Computed values

Formula; Space group; System; Method; Remark; Result
BaZn₆Si₂; P4/mmm; Ag atom occupying a Zn lattice site (12-fold site), 1/24 substitution; r²SCAN; -; "a 4.141 Å; cell parameter along the c axis 9.505 Å; average nearest-neighbor distance at the 12-coordinate dopant site 2.815 Å; change in cell volume per atom 0.825 %"
ZnPS₃; -; neutral S-site vacancy (site 2 of 3) in a sheet, 30-atom simulation cell; r²SCAN; -; "computed widest DOS gap near the Fermi level EF 2.976 eV; computed occupied-unoccupied gap 2.976 eV"
Cd₂Zn₃S₄Se(100) surface; I4̄m2; 7.9 Å slab; HSE06; -; computed bandgap 2.93 eV
Co3NiAs3S5; R3; neutral S vacancy (site 2 of 3), 24-atom cell; PBEsol; -; electronic DOS in a window of about ±0.4 eV centered on the Fermi energy 0.411 states/eV per atom
TiCoAs(010) surface; Pnma; 7.3 Å slab; HSE06; -; electronic DOS in a window of about ±0.2 eV centered on the Fermi energy 0.399 states/eV per atom
Ba2AgSbO6; I4/m; neutral Sb vacancy, 50-atom cell; HSE06; -; "average outward breathing displacement of the defect's nearest neighbours 0.284 Å; largest host-atom relaxation distance 0.737 Å"
Mn2Co3Ge; P-3m1; -; PBEsol; -; "electronic DOS in a window of about ±0.4 eV centered on the Fermi energy 0.508 states/eV per atom; spin polarization near the Fermi level 77.20 %; largest on-site spin moment 2.908 μ_B"
Mg₃Ir₂PtIn₃; P6̄2m; -; PET-OMat-S (machine-learned potential); -; "Hill shear modulus 34.95 GPa; E_VRH 93.64 GPa; elastic modulus C11 170.2 GPa; elastic modulus C12 87.18 GPa; elastic modulus C13 77.67 GPa; elastic modulus C33 97.61 GPa"
Pt4S6SeTe; P3m1; neutral Pt vacancy (site 2 of 4), 36-atom cell; LDA; -; electronic DOS in a window of about ±0.4 eV centered on the Fermi energy 0.325 states/eV per atom
Pd₈CuIn₂; -; (100) film, slab thickness of about 13 Å, indexed in the ordered cell, In atoms nearest the surface replaced with Ga; HSE03; -; computed bandgap 0.00 eV
TiV2; -; (110) film, about 9 Å thick, with Zr for the outermost Ti; r²SCAN; -; computed bandgap 0.00 eV
BaPdSn₃; -; (100) film, around 10 Å in thickness; PBEsol; doubtful; electronic DOS in a window of about ±0.2 eV centered on the Fermi energy 0.453 states/eV per atom